Simulation summary

With r2SCAN, we obtain for Ca₂(CO₃)F₂ (Pbcn, orthorhombic) a second-order elastic constant C11 of 138 GPa, a second-order elastic constant C12 of 74.6 GPa, a second-order elastic constant C13 of 51.0 GPa, a second-order elastic constant C22 of 161 GPa, a second-order elastic constant C23 of 73.2 GPa and a second-order elastic constant C33 of 84.1 GPa.

Calculations on Sr2InSn4 (P21/m) with r2SCAN yield a second-order elastic constant C46 of 3.0 GPa.

With r2SCAN, we obtain for Y₂CoPdGe₄ (Amm2, orthorhombic) a second-order elastic constant C44 of 44.3 GPa, a second-order elastic constant C55 of 44.3 GPa and a second-order elastic constant C66 of 34.8 GPa.

Calculations on Ag₃F (P2₁/m, monoclinic) with r2SCAN yield a second-order elastic constant C46 of -4.8 GPa.

Calculations on NiIr₂Zn₅ (I4/mmm, tetragonal) with r2SCAN yield a second-order elastic constant C11 of 194 GPa, a second-order elastic constant C12 of 186 GPa, a second-order elastic constant C13 of 167 GPa, a second-order elastic constant C33 of 232 GPa, a second-order elastic constant C44 of 120 GPa and a second-order elastic constant C66 of 117 GPa.

Calculations on Tb2Al (Pnma) with r2SCAN yield a second-order elastic constant C44 of 37.0 GPa, a second-order elastic constant C55 of 22.8 GPa and a second-order elastic constant C66 of 40.3 GPa.

With r2SCAN, we obtain for Ba₃Rh₂Sn₄ (C2/m, monoclinic) a second-order elastic constant C44 of 21.6 GPa, a second-order elastic constant C55 of 12.8 GPa, a second-order elastic constant C66 of 26.9 GPa, a second-order elastic constant C15 of 8.3 GPa, a second-order elastic constant C25 of 2.4 GPa and a second-order elastic constant C35 of 2.5 GPa.

With r²SCAN+U, we obtain for UNb₂O₇ (Cmcm, orthorhombic) a second-order elastic constant C44 of 30.4 GPa, a second-order elastic constant C55 of 60.3 GPa and a second-order elastic constant C66 of 43.7 GPa.